With DFT (PBEsol), we obtain for KAlSe2 in I4/mcm (+2.4% biaxial strain in the (001) plane, other dimensions held) (remark: doubtful) a hole mass (harmonic mean over directions) of 1.228 m_e.

Calculations on K₂BaSnI₆ in #146 (at 1 GPa) with r2SCAN meta-GGA (remark: doubtful) yield a hole mass (harmonic mean over directions) of 1.824 m_e.

Calculations on γ-lead tetragermanate with LAK (remark: doubtful) yield a hole mass (harmonic mean over directions) of 3.018 m_e.

With r²SCAN+D3(BJ), we obtain for BiAs5S2Te7 in Cm a hole mass (harmonic mean over directions) of 0.306 m_e.

With optPBE-vdW, we obtain for NaScAg₂Cl₆ in #146 (at 1.5 GPa) a hole mass (harmonic mean over directions) of 3.896 m_e.

With rVV10, we obtain for carbon dioxide (CO₂) in #62 a hole mass (harmonic mean over directions) of 3.660 m_e.

With TPSS, we obtain for nitronium nitrate (dinitrogen pentoxide) (remark: doubtful) a hole mass (harmonic mean over directions) of 3.690 m_e.

With SOGGA, we obtain for W₃MoS₇Te in #156 a hole mass (harmonic mean over directions) of 1.162 m_e.

Calculations on LaScH₂ClI₃ in #156 with r²SCAN+D3(BJ) yield a hole mass (harmonic mean over directions) of 2.036 m_e.

Calculations on NaBaHgBi in #216 with WC (remark: doubtful) yield a hole mass (harmonic mean over directions) of 0.209 m_e.

With DFT (PBEsol), we obtain for Rb₂LiAuH₆ in #139 (+1% uniaxial strain along [100], other dimensions held) (remark: doubtful) a hole mass (harmonic mean over directions) of 0.770 m_e.

Calculations on Ba₂Sr₂Se₃Te in #139 (at 8 GPa) with TM (remark: doubtful) yield a hole mass (harmonic mean over directions) of 0.382 m_e.

With mBJ, we obtain for SrHOCl in #186 (+2.25% biaxial strain in the (11-20) plane) (remark: doubtful) a hole mass (harmonic mean over directions) of 3.073 m_e.

With DFT (PBEsol), we obtain for YCoZn₄ in #216 (at 10 GPa) a hole mass (harmonic mean over directions) of 0.202 m_e.

Calculations on C4HN5 in P21/c (+1.5% uniaxial strain along [100]) with r²SCAN+D3(BJ)-ATM yield a hole mass (harmonic mean over directions) of 6.105 m_e, an energy relative to the unstrained cell of 0.098 meV/atom and a uniaxial stress, positive in tension of 0.182 GPa.

Calculations on Al₆Te₂Se₃S in #156 (+1% biaxial strain in the (0001) plane) with TM yield a hole mass (harmonic mean over directions) of 0.359 m_e.